Computed values

crystal & space group & system & experiment & theory & remark & result \\
\hline
ZnNi₂AuN & P4/mmm, no. 123 & - & - & hybrid DFT (HSE06) & - & frequency of the lowest Γ-point optical mode (negative values denote imaginary frequencies) 51.20 cm^-1 \\
LiLuC2O6 & R-3 & - & - & DFT (LDA) & - & formation energy per atom -2.44 eV/atom \\
Si$_{3}$Te$_{4}$ & R$\bar{3}$m & lattice fixed to that of Ge$_{3}$Te$_{4}$ & - & r2SCAN+rVV10 & - & mean distance to the closest neighbouring atom 2.776 Å; mean distance d$_{avg}$ of the 6 nearest atoms from the Si site 2.851 Å \\
Y2ZrP3 & I4/mmm & - & - & PET-OMAD-S (machine-learned potential) & without LO-TO splitting & ω$_{max}$(Γ) 337 cm^-1 \\
Ca$_{2}$WO$_{5}$ & C2 & - & - & PET-OMAD-S (machine-learned potential) & - & frequency of the lowest Γ-point optical mode (negative values denote imaginary frequencies) 149.5 cm^-1 \\
W$_{2}$CuPt & P4/mmm & - & - & hybrid DFT (HSE06) & without LO-TO splitting & ω$_{max}$(Γ) 207 cm^-1 \\
AlSb & - & - & formation enthalpy = -50.2 kJ/mol (zincblende, 300 K) & DFT (r2SCAN) & - & formation energy per atom -0.27 eV/atom \\
KHg$_{2}$BSe$_{2}$S$_{2}$ & Pmn2$_{1}$ & - & - & hybrid DFT (HSE06) & doubtful & calculated VBM–CBM gap 0.64 eV \\
Ti6ZnTe2 & P-62m & - & - & DFT (r2SCAN) & doubtful & ρ(300 K) 142.7 μΩ cm \\
T′-phase La$_{2}$CuO$_{4}$ & - & under biaxial strain of +1% in the (110) plane & - & HISS & - & DOS within ~0.2 eV of E$_{F}$ 0.082 states/eV per atom; energy relative to the unstrained structure 2.727 meV per atom; half-trace of the in-plane stress tensor (compression negative) 3.030 GPa \\
HgSnS & Pmn2$_{1}$ & - & - & DFT (LDA) & doubtful: it relaxed to a cell whose proportions differ from the given one's by over 8% & formation energy per atom -0.29 eV/atom \\
Pd$_{3}$Au & I4/mmm & under biaxial strain of -1.5% in the (100) plane & - & DFT (r2SCAN) & without LO-TO splitting & ω$_{max}$(Γ) 206 cm^-1 \\
MgAl$_{2}$Se$_{4}$ & P$\bar{4}$2m & - & - & PET-MAD-S 1.6+D3(BJ) (machine-learned potential) & - & Voigt–Reuss–Hill shear modulus 23.97 GPa; polycrystalline Young's modulus (Hill) 61.19 GPa; stiffness matrix element C11 68.42 GPa; stiffness matrix element C12 46.92 GPa; stiffness matrix element C13 30.39 GPa; stiffness matrix element C33 62.54 GPa \\
ordered AlP$_{0.5}$Sb$_{0.5}$ & Pmc2$_{1}$ & -1.2% strain applied along the [001] axis & - & TASK & - & calculated smallest direct gap 1.847 eV \\
PtCo4Pd & P2/m & on the lattice of MnCo4Pd & - & PET-OMat-S (machine-learned potential) & without LO-TO splitting & ω$_{max}$(Γ) 299 cm^-1 \\
GePbSi$_{2}$C$_{3}$Sn & Cm & - & - & DFT-PBEsol & - & frequency of the lowest Γ-point optical mode (negative values denote imaginary frequencies) 94.43 cm^-1 \\